Formula  Space group  System  Theory  Remark  Result  observed
InGaPSb  P3m1  (11-20) surface, 8.4 Å film  HSE06+D3(BJ)  -  theoretical Eg^dir 1.934 eV  -
marcasite-type RuAs2  Pnnm  (010) surface, 9.3 Å film  r2SCAN  -  theoretical energy band gap 0.00 eV  bulk RuAs2 (Pnnm): optical gap = 0.8 eV (powder, 295 K, approximate, diffuse reflectance)
tetragonal CoNi2S4  I4_1/amd, #141  neutral cobalt self-interstitial, 28-atom cell, from the pure elements  r2SCAN  doubtful: it includes the strain energy of another functional's geometry  ΔEf 0.77 eV  -
Y2Lu2S3O3  C2  -  PBE  doubtful: the cell and its end members may not have kept one structure  YLuO3–YLuS3 mixing energy (R32 endmembers as reference) 110.0 meV/atom  -